Calculated properties

the reaction CH3C(C)CCH* → CH3CC* + CHC* on Ru(0001) was studied in RPBE//rev-vdW-DF2 (remark: not checked against measurements), where its reaction energy (each species adsorbed separately) equals 0.09 eV.